First-principles data

TM gives a (010)-oriented surface of Pd₄BiAs₃ in Imm2 (t_film = 6.0 Å) (remark: doubtful: it includes the strain energy of another functional's geometry) a surface energy of 1.3 J m⁻².
PET-MAD-S 1.6+D3(BJ) (machine-learned potential) gives N substituting for S (site 1 of 3) in Sc2Sb2S3Se3 in R3m (1 in 12) a substitution energy E_sub of 2.2 eV.
HSE06 gives W substituting for Hf in HfO2 in P42/nmc (25% W) a calculated maximum gap around the Fermi energy of 2.902 eV, a calculated energy gap between occupied and unoccupied states of 2.902 eV and a net spin magnetisation per cell of 2 μ_B. In experiments on undoped HfO2 (phase not stated), the band gap is 5.9 eV.
MN15 gives IrBiS in P213 a calculated E_gap of 3.2 eV.